DFT results

r²SCAN gives Mo at the Hf position in monoclinic hafnium dioxide (space group No. 14) (net charge +2 e) (remark: such values missed their lab check, which had only other elements; the frozen core may make Hf's shifts 10 to 20% too large) a Hf 4f XPS binding energy shift from the pristine host (initial-state approximation, one atom 3.3 Å away from the defect center) of 0.52 eV, a Hf 4f core-electron binding energy shift ΔCEBE referenced to defect-free bulk (initial-state model, mean of 2 atoms at a distance of 3.4 Å from the defect centre) of 0.46 eV, a Hf 4f core-electron binding energy shift ΔCEBE referenced to defect-free bulk (initial-state model, mean of 3 atoms at a distance of 3.5 Å from the defect centre) of 0.34 eV, a Hf 4f XPS binding energy shift from the pristine host (initial-state approximation, one atom 3.6 Å away from the defect center) of 0.39 eV and a Hf 4f XPS binding energy shift from the pristine host (initial-state approximation, one atom 4.0 Å away from the defect center) of 0.58 eV.